{"compound": "C1 N1 Ti1 Zr1", "space_group": "No. 160", "system": "substitutional tin impurity at the zirconium site (Sn_Zr), substituted fraction x = 1/7", "method": "WC", "remark": "doubtful: it includes the strain energy of another functional's geometry", "energy of substitution [eV]": 6.11}
{"compound": "N3 Nb1 Ta2", "space_group": "No. 190", "system": "substitutional antimony impurity at the tantalum site (Sb_Ta) (6-fold site), substituted fraction x = 1/12", "method": "DFT (PBEsol)", "energy of substitution [eV]": 6.64}
{"compound": "GaAlN2", "space_group": "Pmc21", "system": "Si substituting for Ga, 1 in 8", "method": "PBE+D3(BJ)", "remark": "doubtful: it includes the strain energy of another functional's geometry", "energy of substitution [eV]": 0.73}
{"compound": "rock-salt strontium monoselenide", "space_group": "No. 225", "system": "substitutional arsenic impurity at the selenium site (As_Se), substituted fraction x = 1/16", "method": "PET-OMat-S+D3(BJ) (machine-learned potential)", "energy of substitution [eV]": 2.69}
{"compound": "MgIn2TiN4", "space_group": "P-6m2", "system": "Ge substituting for In, 1 in 8", "method": "DFT (PBEsol)", "energy of substitution [eV]": -0.63}
{"compound": "α-aluminium oxide", "system": "substitutional hydrogen impurity at the oxygen site (H_O), substituted fraction x = 1/24", "method": "MACE-MPA-0 (machine-learned potential)", "energy of substitution [eV]": 6.06}
{"compound": "Ga2 S1 Se1", "space_group": "No. 187", "system": "substitutional silicon impurity at the gallium site (Si_Ga) (next to 1 Ga and 3 Se), substituted fraction x = 1/16", "method": "DFT (LDA)", "remark": "doubtful: it includes the strain energy of another functional's geometry", "energy of substitution [eV]": 1.55}
{"compound": "Ga1 In1 N2", "space_group": "No. 115", "system": "substitutional lead impurity at the indium site (Pb_In), at a (001) biaxial strain of -0.5% (ordered structure's axes), site fraction 1/8", "method": "PET-OMAD-S (machine-learned potential)", "energy of substitution [eV]": 1.84}